{"formula": "OH-terminated amorphous HfO₂ (6.7 OH nm⁻²)", "case": "reaction O-H* + Hf(NMe2)4 → O-Hf(NMe2)3* + HNMe2 (Hf(NMe2)4 = tetrakis(dimethylamido)hafnium) at a full inhibitor layer of 1-octanethiol (bound by OctSH + OH* → C8H17S* + H2O; 4.2 per nm²), A = 1.19 nm², P = 10 Pa", "xc": "transition-state theory on HSE06-D3(BJ)//r²SCAN+rVV10", "remark": "not checked against measurements; from a constrained structure, not a true saddle; one patch of a glass that a learned potential made; the final products' energy is unknown; with estimated vibrations", "log10 of the net turnover frequency in s⁻¹ at 150 °C, neglecting competing reactions": -56.4, "log10 of the net turnover frequency in s⁻¹ at 250 °C, neglecting competing reactions": -46.7, "log10 of the net turnover frequency in s⁻¹ at 350 °C, neglecting competing reactions": -40.0}